CaMgGa2Al2 in P-3m1 by DFT-r2SCAN -> plasma frequency ω_p 6.58 eV, rms Fermi velocity ⟨v_F²⟩^(1/2) 9.31 ×10⁵ m/s, product of electrical resistivity ρ and carrier mean free path λ 11.1 ×10⁻¹⁶ Ω m², minimum plasma energy ħω_p 5.34 eV, largest principal plasma frequency 7.12 eV, resistivity × MFP along the best axis 9.87 ×10⁻¹⁶ Ω m²